Simulation summary

AgPS [Pnma], +4.5% shear strain between [010] and [100] | WC | energy relative to the unstrained structure: -0.129 meV/atom | tangential stress: 0.038 GPa
SC16 GaAs [Pa-3], -4.5% uniaxial strain along [111] | hybrid DFT (HSE06) | energy relative to the unstrained structure: 17.65 meV/atom | uniaxial stress (+ tensile, − compressive): -5.918 GPa
Rh2O3(II)-type iron(III) oxide [Pbcn], +1% uniaxial strain along [100] | DFT-PBEsol (remark: doubtful) | energy relative to the unstrained structure: 1.097 meV/atom | uniaxial stress (+ tensile, − compressive): 4.399 GPa
Pb3Se5Sn2 [I4/mmm], +0.5% biaxial strain in the (001) plane | DFT (r2SCAN) | energy relative to the unstrained structure: 0.561 meV/atom | average in-plane stress (tensile positive): 0.674 GPa
CoNiRu2Si4 [Cmmm], +1% biaxial strain in the (010) plane | SevenNet-0 (machine-learned potential) | energy relative to the unstrained structure: 1.820 meV/atom | average in-plane stress (tensile positive): 2.390 GPa
CoNiP [P4/nmm], +3% biaxial strain in the (100) plane, other dimensions held | DFT (r2SCAN) (remark: doubtful) | energy relative to the unstrained structure: 29.59 meV/atom
CoIrSi2V2 [P-4m2], +2% uniaxial strain along [110] | DFT-PBEsol | energy relative to the unstrained structure: 3.408 meV/atom | uniaxial stress (+ tensile, − compressive): 3.859 GPa
CuIn3Lu4 [P4/mmm], +2.4% biaxial strain in the (001) plane, other dimensions held | PET-MAD-S 1.6 (machine-learned potential) | energy relative to the unstrained structure: 12.48 meV/atom | average in-plane stress (tensile positive): 3.433 GPa
AgGaS2 [R-3m], +0.75% shear strain between [11-20] and [1-100] | r2SCAN+rVV10 | energy relative to the unstrained structure: 0.129 meV/atom | tangential stress: 0.274 GPa
Ba2CuO3 [Immm], -0.8% biaxial strain in the (001) plane | PET-OMAD-S (machine-learned potential) | energy relative to the unstrained structure: 1.062 meV/atom | average in-plane stress (tensile positive): -1.268 GPa
Ni3Pt4Cu [P4/mmm], +1% uniaxial strain along [001] | hybrid DFT (HSE06) (remark: doubtful) | energy relative to the unstrained structure: 0.707 meV/atom | uniaxial stress (+ tensile, − compressive): 1.460 GPa
Rb2GeBr2I2 [I4/mmm], -1% biaxial strain in the (001) plane | PET-OMat-S (machine-learned potential) | energy relative to the unstrained structure: 0.991 meV/atom | average in-plane stress (tensile positive): -0.394 GPa
As5B2In3 [Imm2], +3% biaxial strain in the (100) plane, other dimensions held | GAM | energy relative to the unstrained structure: 18.71 meV/atom | average in-plane stress (tensile positive): 4.176 GPa
ordered Hf0.75Zr0.25PdGe [Pm], +1% biaxial strain in the (001) plane, other dimensions held | DFT (r2SCAN) | energy relative to the unstrained structure: 3.807 meV/atom | average in-plane stress (tensile positive): 3.529 GPa
HfN2SiZr4 [P-6m2], +1.2% biaxial strain in the (0001) plane | MACE-MPA-0 (machine-learned potential) | energy relative to the unstrained structure: 3.839 meV/atom | average in-plane stress (tensile positive): 3.056 GPa
stannite CdCu2SiTe4, +2.4% biaxial strain in the (110) plane, other dimensions held | PET-OMat-S (machine-learned potential) | energy relative to the unstrained structure: 10.84 meV/atom | average in-plane stress (tensile positive): 2.369 GPa